Task: estimate the DFT (r2SCAN) result for orthorhombic Pt2Pd5Cr (Pbam).
Answer: net magnetization 0.00 μB per atom

Task: estimate the DFT (r2SCAN) result for orthorhombic CoLaN3 (Cmmm).
Answer: net magnetization 0.00 μB per atom

Task: estimate the DFT (r2SCAN) result for Ac2Pa2O7 (Fd-3m).
Answer: net magnetization 0.00 μB per atom

Task: estimate the r2SCAN+U result for monoclinic TaFeCa2O6 (P21/m).
Answer: net magnetization 0.00 μB per atom

Task: estimate the r2SCAN+rVV10 result for hexagonal W3VSe8 (P-6m2).
Answer: net magnetization 0.08 μB per atom

Q: What does DFT (r2SCAN) give for orthorhombic Os2Na2O7 (Imma)?
A: The net magnetization is 0.00 μB per atom.

Q: What does r2SCAN+rVV10 give for triclinic Os2Tl5Br12 (P-1)?
A: The net magnetization is 0.05 μB per atom.

Task: estimate the r2SCAN+rVV10 result for NiIrSe4 (P2/m).
Answer: net magnetization 0.00 μB per atom

Q: What does r2SCAN+rVV10 give for K2LiEuI6 (Fm-3m)?
A: The net magnetization is 0.60 μB per atom.

Q: What does DFT (r2SCAN) give for half-Heusler MnIrSb (F-43m)?
A: The net magnetization is 1.15 μB per atom.
As measured, it has a saturation moment per atom of 1.27 μB (C1_b half-Heusler).

Q: What does DFT (r2SCAN) give for orthorhombic VLaSe3 (Pnma)?
A: The net magnetization is 0.40 μB per atom.

Q: What does r2SCAN+rVV10 give for C13H11NNiO6 (P-1)?
A: The net magnetization is 0.00 μB per atom.

Task: estimate the r2SCAN+rVV10 result for orthorhombic GaInBa3 (Cmcm).
Answer: net magnetization 0.00 μB per atom

Q: What does DFT (r2SCAN) give for orthorhombic Ga3RuLa4 (Pmm2)?
A: The net magnetization is 0.06 μB per atom.

Task: estimate the DFT (r2SCAN) result for monoclinic OsScSr2O6 (P21/c).
Answer: net magnetization 0.00 μB per atom

Q: What does DFT (r2SCAN) give for AcURu2 (R-3m)?
A: The net magnetization is 0.17 μB per atom.